DFT results

| formula | case | theory | remark | Hf 4f core-electron binding energy (CEBE) minus its mean inside the monoclinic HfO₂ without the defect [eV] |
|---|---|---|---|---|
| (001)-oriented monoclinic HfO₂ on amorphous SiO₂ | Hf atom (bonded to 6 O at 2.01 to 2.23 Å; 2.2 Å from the defect's centre; 4.0 Å into the monoclinic HfO2 from the interface) at an O vacancy (charge 0; 2.5 Å into the monoclinic HfO2 from the interface) in a stack | r²SCAN ΔSCF on HSE06 geometries | atoms' shifts narrowly missed their lab check; one small model of the interface; the frozen core made Hf's shifts 21% too large in test molecules | -0.65 |